DFT results

| Formula | Symmetry | Case | measured | Functional | Remark | CBM effective mass [m_0] |
|---|---|---|---|---|---|---|
| monoclinic CdZnW2O8 | P2 | under biaxial strain of +1.6% in the (100) plane, other dimensions fixed | - | PBE | doubtful | 1.63 |
| tetragonal Ca2H2ClBr | P4mm | - | - | PBE+D3(BJ) | - | 0.68 |
| monoclinic Sc2In2GaN5 | Cm | - | - | r2SCAN | - | 0.22 |
| wurtzite AlN | P63mc | +0.5% biaxial strain in the (10-10) plane | - | PW91 | - | 0.29 |
| BaSrZr2O6 | Amm2 | -2.4% uniaxial strain along [001] | - | AM05 | - | 0.47 |
| rhombohedral MgCdGeSiO6 | R3 | under biaxial strain of +3% in the (0001) plane | - | r2SCAN | - | 0.30 |
| monoclinic Mg2GeSiO6 | Cc | +3.6% axial strain along [010] at fixed cross-section | - | r2SCAN | - | 0.46 |
| cubic tungsten trioxide | - | under biaxial strain of +0.5% in the (001) plane | unstrained WO3 (P21/c): electron mass = 0.9 m_e (298 K, approximate value) | r2SCAN | doubtful | 0.26 |